## SiGe (F-43m), recoiling Ge atom, bonded to 4 Si, 144-atom cell at 0 K, kicked along [1 0.08 0.09], 55° from pointing at a bonded neighbour, on a line that passes 1.4 Å from the Si atom 4.4 Å ahead
r²SCAN molecular dynamics results
remark: not checked against measurements
TDE for any surviving defect: 19.7 eV
displacement threshold T_d for generating any Frenkel pair: 19.7 eV